Simulation summary

Tl3PmSm2S6 (C2/m); HSE (remark: 4f levels left out); calculated band gap: 2.18 eV